DFT results

With r²SCAN+D3(BJ), we obtain for the point defect B(O) (6-fold site) in BaNb₄O₆ (space group P4/mmm, no. 123) (1-in-24 replacement) a density of states within about 0.4 eV of the Fermi level of 0.233 states/eV per atom.